First-principles data

At the PBEsol level, the band of the C-H stretch of CH2 bonded to C and N (the higher in wavenumber of 2 such; 2 modes per cell) at the reacting site after the step N-H* + Hf(NEtMe)4 → N-Hf(NEtMe)3* + HNEtMe on (0001) surface of β-Si3N4 bearing 6.0 NH2 and 6.0 NH per square nanometer (1.5 nm² per periodic cell) (remark: such values missed their lab check in r2SCAN+rVV10; the product may have lower forms) shows a harmonic wavenumber (intensity-weighted mean) of 2968 cm-1.
According to rev-vdW-DF2, the band of the Sn-H stretch of SnH bonded to three Si (one mode per cell) at the reacting site before the step Cl* + H* → HCl(g) (at neighbouring atoms of two dimers in one row (Si-Cl and Sn-H)) on otherwise clean Si(001)-2×1 (2.4 nm² cell) has a harmonic wavenumber of 1776 cm-1.
According to rev-vdW-DF2, the band of the skeletal bend at Hf bonded to three N and O (mixed with the motion of the slab's own bonds; Hf-O stretch of O bonded to Ge and Hf; one mode per cell) at the reacting site after the step O-H* + Hf(NEtMe)4 → O-Hf(NEtMe)3* + HNEtMe on (2×1)-reconstructed Ge(100) surface with each dimer capped by one OH and one H and all OH on the same side of the row (1.3 nm² per periodic cell) (remark: the product may have lower forms) has a harmonic wavenumber of 312 cm-1.
According to ωB97X-D3(BJ), gaseous CrOCl2 (name: dichlorooxochromium) has a harmonic wavenumber (mode 1 of 6 in ascending order) of 118 cm-1, a harmonic wavenumber (mode 2 of 6 in ascending order) of 138 cm-1, a harmonic wavenumber (mode 3 of 6 in ascending order) of 220 cm-1, a harmonic wavenumber (mode 4 of 6 in ascending order) of 415 cm-1, a harmonic wavenumber (mode 5 of 6 in ascending order) of 512 cm-1 and a harmonic wavenumber (mode 6 of 6 in ascending order) of 1150 cm-1.
According to rev-vdW-DF2, the band of the bend of OH bonded to Si (mixed with the Si-O stretch of OH bonded to Si; the lower in wavenumber of 2 such; 3 modes per cell) at the reacting site before the step O-H* + Si(nPr)Cl3 → O-Si(nPr)Cl2* + HCl on alpha-cristobalite SiO2 (101) surface carrying 4.9 × 10¹⁴ single silanols/cm² (1.6 nm² per periodic cell) (remark: such values missed their lab check in r2SCAN+rVV10) has a harmonic wavenumber (intensity-weighted mean) of 899 cm-1.
At the rev-vdW-DF2 level, the band of the rock of SiH3 bonded to C (mixed with the motion of the slab's own bonds; the lower in wavenumber of 2 such; one mode per cell) at the reacting site after the step SiH4(g) → SiH3* + H* (at two bonded surface atoms (bare Si and bare C)) on 4H-SiC(11-20) surface with all other sites capped by H (1.1 nm² per periodic cell) (remark: the product may have lower forms; less sure, as it couples to atoms that were held) shows a harmonic wavenumber of 582 cm-1.
According to ωB97X-D3(BJ), gaseous SbClBr (name: bromochloroantimony) has a harmonic wavenumber (mode 1 of 3 in ascending order) of 110 cm-1, a harmonic wavenumber (mode 2 of 3 in ascending order) of 275 cm-1 and a harmonic wavenumber (mode 3 of 3 in ascending order) of 385 cm-1.
At the HSE06 at r2SCAN's lattice level, a hydrogen interstitial defect adjacent to a sodium-on-zinc substitution in zincite (ZnO) (charge 0, Cs symmetry, local vibrational mode: the 2nd highest of 4, a bend or wag of H across its bond to O) shows a harmonic wavenumber of 898 cm-1.
At the RPBE at r2SCAN's lattice level, a hydrogen interstitial defect adjacent to an aluminum-on-silicon substitution in zircon-type HfSiO4 (charge 0, C1 symmetry, local vibrational mode: the 2nd highest of 4, a bend or wag of H across its bond to O) (remark: may lie within the host's longitudinal optical band) shows a harmonic wavenumber of 1145 cm-1.
At the HSE06 at r2SCAN's lattice level, a hydrogen interstitial defect adjacent to a scandium-on-hafnium substitution in HfZrO4 (Pc) (polar orthorhombic phase, Hf and Zr in alternate (001) planes, charge +1, C1 symmetry, local vibrational mode: the highest of 3, mainly a stretch of O-H) shows a harmonic wavenumber of 3590 cm-1.
According to ωB97X-D3(BJ), gaseous OsH2⁻ (quartet, anion of: osmium dihydride) has a harmonic wavenumber (mode 1 of 4 in ascending order) of 138 cm-1, a harmonic wavenumber (mode 2 of 4 in ascending order) of 140 cm-1, a harmonic wavenumber (mode 3 of 4 in ascending order) of 1515 cm-1 and a harmonic wavenumber (mode 4 of 4 in ascending order) of 1829 cm-1.
At the RPBE at r2SCAN's lattice level, a hydrogen interstitial defect adjacent to a hydrogen interstitial defect in rock-salt MgO (charge 0, C3v symmetry, local vibrational mode: the highest of 4, mainly a stretch of H-H) (remark: the structure may be metastable in r2SCAN; the structure changed as it relaxed; rough, as the stretch pulls hard on its neighbours) shows a harmonic wavenumber (78-site cell, one k-point) of 3549 cm-1.
According to r2SCAN, a boron-on-arsenic substitution in zinc-blende GaAs (charge 0, C3v symmetry, local vibrational mode: the 2nd highest of 2) (remark: less sure, as it changed much in a smaller cell) has a harmonic wavenumber of 335 cm-1 and a harmonic wavenumber (¹⁰B in place of ¹¹B at the defect's B) of 348 cm-1.
At the rev-vdW-DF2 level, the band of the bend of SiH bonded to Ge and two Si (2 modes per cell) at the reacting site after the step SiH4(g) → SiH3* + H* (at the two atoms of one dimer (bare Si and bare Si)) on clean Si0.75Ge0.25(001)-2×1 (2.4 nm² per periodic cell) (remark: the product may have lower forms) shows a harmonic wavenumber (intensity-weighted mean) of 588 cm-1.
At the ωB97X-D3(BJ) level, gaseous SiOCl (name: chlorooxosilicon) shows a harmonic wavenumber (mode 1 of 3 in ascending order) of 243 cm-1, a harmonic wavenumber (mode 2 of 3 in ascending order) of 533 cm-1 and a harmonic wavenumber (mode 3 of 3 in ascending order) of 1212 cm-1.
According to PBEsol, the band of the N-H stretch of weakly hydrogen-bonded NH bonded to three Ga (6 modes per cell) on GaN(10-10), with one NH2 on each top Ga and one H on each top N (1.0 nm² cell) has a harmonic wavenumber (intensity-weighted mean) of 3197 cm-1.
According to rev-vdW-DF2, the band of the rock of CH3 bonded to Si (mixed with the antisymmetric Si-C stretch of CH3 bonded to Si; the 2nd highest in wavenumber of 3 such; 2 modes per cell) at the reacting site after the step O-H* + SiMe3(NMe2) → O-SiMe3* + HNMe2 on ZrO2(-111) (monoclinic, hydroxylated, 4.5 bridging OH/nm²) (1.3 nm² per periodic cell) (remark: such values missed their lab check in r2SCAN+rVV10; the product may have lower forms) has a harmonic wavenumber (intensity-weighted mean) of 742 cm-1.
At the ωB97X-D3(BJ) level, gaseous In(OH)⁻ (doublet, anion of: hydroxoindium) (remark: more diffuse functions might bind the anion more) shows a harmonic wavenumber (mode 1 of 3 in ascending order) of 446 cm-1, a harmonic wavenumber (mode 2 of 3 in ascending order) of 615 cm-1 and a harmonic wavenumber (mode 3 of 3 in ascending order) of 3887 cm-1.
According to ωB97X-D3(BJ), gaseous GeH2 (name: germylene) has a harmonic wavenumber (mode 1 of 3 in ascending order) of 959 cm-1, a harmonic wavenumber (mode 2 of 3 in ascending order) of 1969 cm-1 and a harmonic wavenumber (mode 3 of 3 in ascending order) of 1973 cm-1.
According to PBEsol at r2SCAN's lattice, Si on Hf's site next to interstitial N in monoclinic HfO2 (P21/c) (charge -1, at a 4-fold site of O, C1 symmetry, local vibrational mode: the 2nd highest of 4) (remark: its lab check passed, but had no case like this) has a harmonic wavenumber of 873 cm-1.
At the PBEsol at r2SCAN's lattice level, the oxygen self-interstitial adjacent to an aluminum-on-zinc substitution in InGaZnO4 (P2/m) (Ga and Zn ordered in rows, charge -1, C1 symmetry, local vibrational mode: the highest of 5 found about its light atoms) (remark: its lab check passed, but had no case like this; further local modes may be missing) shows a harmonic wavenumber (84-site cell, one k-point) of 916 cm-1.
At the ωB97X-D3(BJ) level, gaseous PbI3⁺ (singlet, rearranged, cation of: lead triiodide) shows a harmonic wavenumber (mode 1 of 6 in ascending order) of 41 cm-1, a harmonic wavenumber (mode 2 of 6 in ascending order) of 44 cm-1, a harmonic wavenumber (mode 3 of 6 in ascending order) of 78 cm-1, a harmonic wavenumber (mode 4 of 6 in ascending order) of 103 cm-1, a harmonic wavenumber (mode 5 of 6 in ascending order) of 208 cm-1 and a harmonic wavenumber (mode 6 of 6 in ascending order) of 248 cm-1.
According to HSE06 at r2SCAN's lattice, the silicon self-interstitial in zinc-blende SiGe (an ordered alloy, charge +2, Td symmetry, local vibrational mode: the 2nd highest of 2 found about its light atoms, mostly of atoms other than the defect's Si, 3-fold degenerate, in a phonon gap) (remark: its lab check passed, but had no case like this; further local modes may be missing) has a harmonic wavenumber (64-site cell, one k-point) of 335 cm-1.
At the RPBE at r2SCAN's lattice level, a hydrogen interstitial defect adjacent to a nitrogen-on-oxygen substitution in alpha-Al2O3 (R-3c) (charge 0, C1 symmetry, local vibrational mode: the 2nd highest of 3, a bend or wag of H across its bond to N) shows a harmonic wavenumber of 1243 cm-1.